Cu5MgO8 (No. 216) | HSE06 | theoretical minimum direct band gap: 2.37 eV
ordered inverse spinel MgGa2O4 (No. 91) | GW (G₀W₀@r2SCAN) | theoretical minimum direct band gap: 5.83 eV | quasiparticle weight at the valence band maximum: 0.79 | quasiparticle renormalization factor Z at the CBM: 0.85 | theoretical band gap in the presence of spin-orbit coupling: 5.67 eV | theoretical direct gap E_g,dir with spin-orbit coupling included: 5.82 eV
TeSO4 (No. 46) | HSE06 | theoretical minimum direct band gap: 4.63 eV | theoretical band gap in the presence of spin-orbit coupling: 4.14 eV | theoretical direct gap E_g,dir with spin-orbit coupling included: 4.38 eV
CsRb2OsBr8 (P-1) | HSE06 | theoretical minimum direct band gap: 0.32 eV